We ran r²SCAN on the Mössbauer signal from 119Sn nuclei in tetragonal Sc3Sn2 [P4/mbm, No. 127] and found that its chemical isomer shift of tin relative to SnO2 or CaSnO3 is 1.82 mm/s, its Sn quadrupole splitting is -1.11 mm/s, its electric field gradient Vzz at Sn is 13.3 ×10²¹ V/m² and its electric field gradient asymmetry η at the tin nucleus is 0.28.